Computed values

[DFT-PBEsol] Ti3Ir2Ga3 in P-62m, neutral Ti_Ir, 24-atom supercell, elemental reference states: defect formation energy = 2.6 eV
[MN12-SX] AgSbO3 in C2/m, neutral V_O (site 2 of 2), periodic cell with 30 atoms: computed widest gap near the Fermi level = 1.874 eV, computed gap between filled and empty levels = 1.874 eV; vs measured: undoped AgSbO3 (phase not stated): band gap = 2.58 eV